DFT results

## non-crystalline In-Ga oxide of metal composition In:Ga = 2:1, O atom (bonded to 3 In and 1 Ga at 1.86 to 2.31 Å), defect-free, quenched sample 8
LAK on r²SCAN geometries results
remark: such values missed their lab check; a learned potential made the glass
quadrupole coupling C_Q of ¹⁷O: -2.45 MHz

## non-crystalline In–Ga–Zn oxide with [In]:[Ga]:[Zn] = 2:1:2, O atom (bonded to 2 In and 1 Ga; 3.53 Å from the defect) at two interstitial H from a split H2 (charge 0; as one H on metal and a hydroxyl; the metals nearest to either H are In at 1.9 Å, Zn at 2.4 Å, Zn at 2.4 Å, Zn at 2.5 Å and Zn at 2.5 Å)
HSE06 on r²SCAN geometries results
remark: such values missed their lab check; a learned potential made the glass
quadrupole coupling C_Q of ¹⁷O: 6.10 MHz

## non-crystalline In–Ga–Zn oxide with [In]:[Ga]:[Zn] = 3:2:1, O atom (bonded to 3 In; 2.59 Å from the defect) at interstitial H (charge -1; as H on metal; nearest metals In at 1.9 Å, In at 1.9 Å, Zn at 2.3 Å, In at 2.7 Å and Ga at 3.3 Å)
LAK on r²SCAN geometries results
remark: such values missed their lab check; a learned potential made the glass; usually not the lowest form at this charge
quadrupole coupling C_Q of ¹⁷O: 5.16 MHz

## non-crystalline In-Zn oxide of metal composition In:Zn = 1:5, O atom (bonded to 4 Zn; 3.31 Å from the defect) at an O vacancy (charge 0; the missing O was bonded to 1 In and 3 Zn; nearest metals In at 2.1 Å, Zn at 2.2 Å, Zn at 2.5 Å, Zn at 2.7 Å and Zn at 3.1 Å)
HSE06 on r²SCAN geometries results
remark: such values missed their lab check; a learned potential made the glass; it may ionize in a larger cell; the sign means little, as η is near 1
quadrupole coupling C_Q of ¹⁷O: -2.69 MHz

## non-crystalline Ga-Zn oxide of metal composition Ga:Zn = 1:5, O atom (neighbours Ga at 1.98 Å (which has 4 O), Zn at 1.99 Å (4 O), Zn at 2.01 Å (4 O), Zn at 2.01 Å (4 O); 2.51 Å from the defect) at interstitial H (charge -1; as H on metal; nearest metals Zn at 1.7 Å, Ga at 1.8 Å, Zn at 2.2 Å, Zn at 3.0 Å and Zn at 3.1 Å)
HSE06 on r²SCAN geometries results
remark: such values missed their lab check; a learned potential made the glass; usually not the lowest form at this charge
quadrupole coupling C_Q of ¹⁷O: 3.41 MHz
field-gradient asymmetry η: 0.64

## non-crystalline In–Ga–Zn oxide with [In]:[Ga]:[Zn] = 1:4:1, O atom (bonded to 2 Ga and 1 Zn; 3.88 Å from the defect) at an O vacancy (charge 0; the missing O was bonded to 3 Ga; nearest metals Ga at 1.2 Å, Ga at 1.7 Å, Ga at 3.0 Å, Zn at 3.1 Å and Ga at 3.5 Å)
DFT-r2SCAN results
remark: such values missed their lab check; a learned potential made the glass
quadrupole coupling C_Q of ¹⁷O: 5.70 MHz
field-gradient asymmetry η: 0.44

## non-crystalline Ga-Zn oxide of metal composition Ga:Zn = 5:1, O atom (bonded to 3 Ga at 1.81 to 1.99 Å), defect-free, quenched sample 8
LAK on r²SCAN geometries results
remark: such values missed their lab check; a learned potential made the glass
quadrupole coupling C_Q of ¹⁷O: 4.05 MHz

## non-crystalline In–Ga–Zn oxide with [In]:[Ga]:[Zn] = 1:1:4, O atom (bonded to 1 In, 1 Ga and 1 Zn; 2.81 Å from the defect) at an O vacancy holding one H (charge -1; as H on metal; the missing O was bonded to 1 Ga and 2 Zn; nearest metals Zn at 1.4 Å, Ga at 1.8 Å, Zn at 2.0 Å, Zn at 3.4 Å and In at 3.6 Å)
HSE06 on r²SCAN geometries results
remark: such values missed their lab check; a learned potential made the glass; it may ionize in a larger cell; metals trap two of the electrons, and in HSE06 such forms are almost never as stable as charge +1
quadrupole coupling C_Q of ¹⁷O: 5.44 MHz

## amorphous In-Ga oxide (In:Ga = 1:2), O atom (bonded to 1 In and 2 Ga at 1.82 to 2.10 Å), defect-free, quenched sample 7
LAK on r²SCAN geometries results
remark: such values missed their lab check; a learned potential made the glass
quadrupole coupling C_Q of ¹⁷O: 6.72 MHz

## non-crystalline In-Ga oxide of metal composition In:Ga = 1:1, O atom (bonded to 3 In; 2.89 Å from the defect) at an O vacancy (charge +2; the missing O was bonded to 3 In and 1 Ga; nearest metals In at 2.4 Å, In at 2.5 Å, Ga at 2.7 Å, In at 2.7 Å and Ga at 3.2 Å)
DFT-r2SCAN results
remark: such values missed their lab check; a learned potential made the glass; the structure isn't a minimum in HSE06
quadrupole coupling C_Q of ¹⁷O: 5.26 MHz
field-gradient asymmetry η: 0.45

## non-crystalline In–Ga–Zn oxide with [In]:[Ga]:[Zn] = 5:1:3, O atom (bonded to 1 In and 3 Zn; 3.72 Å from the defect) at interstitial H (charge +1; as a hydroxyl; nearest metals Zn at 2.4 Å, Ga at 2.4 Å, In at 2.4 Å, In at 2.5 Å and Zn at 2.6 Å)
LAK on r²SCAN geometries results
remark: such values missed their lab check; a learned potential made the glass
quadrupole coupling C_Q of ¹⁷O: 2.18 MHz

## non-crystalline Ga-Zn oxide of metal composition Ga:Zn = 2:1, O atom (bonded to 2 Ga; 3.61 Å from the defect) at interstitial H (charge -1; as H on metal; nearest metals Zn at 1.6 Å, Ga at 1.8 Å, Ga at 2.9 Å, Zn at 3.1 Å and Zn at 3.2 Å)
HSE06 on r²SCAN geometries results
remark: such values missed their lab check; a learned potential made the glass; usually not the lowest form at this charge
quadrupole coupling C_Q of ¹⁷O: -6.99 MHz